Simulation summary

PBEsol gives cubic antiperovskite Sr3SnO (uniaxial strain ∥ [001]: +0.8%) a softest optical mode frequency at q = 0 (negative if unstable) of 83.94 cm⁻¹.
PBEsol predicts that the strontium nickel oxide SrNi4O8 (#166) has a softest optical mode frequency at q = 0 (negative if unstable) of 89.15 cm⁻¹.
PBEsol predicts that Ag2Rh5 intermetallic (#139) (uniaxial strain ∥ [001]: +1%) has a softest optical mode frequency at q = 0 (negative if unstable) of 67.71 cm⁻¹.
PBEsol predicts that the barium calcium zinc phosphide BaCaZnP2 (#36) has a softest optical mode frequency at q = 0 (negative if unstable) of 67.17 cm⁻¹.
GAM gives W2C (R-3m) a softest optical mode frequency at q = 0 (negative if unstable) of 128.4 cm⁻¹.
PBEsol predicts that ordered Mg0.5Zn0.5Y (#123) has a softest optical mode frequency at q = 0 (negative if unstable) of 107.6 cm⁻¹, a phonon-limited basal-plane resistivity at 300 K of 110.5 μΩ cm, a c-axis resistivity due to electron-phonon scattering at 300 K of 58.90 μΩ cm, a λ of 0.479 and an electronic mean free path at T = 300 K of 2.626 nm.
PBEsol gives CsPOBrCl3 (#1) a softest optical mode frequency at q = 0 (negative if unstable) of 34.96 cm⁻¹, an ε∞ (isotropic average) of 3.013 and a zero-frequency electronic refractive index (directional average) of 1.736.
PBEsol gives wurtzite-kesterite Ag2ZnSiS4 (+3% biaxial (010) strain at constant perpendicular cell length) a softest optical mode frequency at q = 0 (negative if unstable) of 31.59 cm⁻¹, an ε∞ (isotropic average) of 6.712 and a zero-frequency electronic refractive index (directional average) of 2.591.